With transition-state theory on RPBE//r²SCAN+rVV10, we obtain for the etch step (*Si)3Si(OH) + H2O(g) → (*Si)2Si(OH)2 + *SiH (H2O breaking the Si-Si back bond) on H-terminated Si(111) (one H per surface Si atom) (1.15 nm² cell) (remark: r2SCAN+rVV10 missed its lab check on barriers) a log10 of the rate of crossing the barrier in s⁻¹ (from the gas at 1 Torr, per free site, 25 °C) of -31.8, a log10 of the rate of crossing the barrier in s⁻¹ (from the gas at 1 Torr, per free site, 250 °C) of -17.3 and a log10 of the rate of crossing the barrier in s⁻¹ (from the gas at 1 Torr, per free site, 600 °C) of -9.5.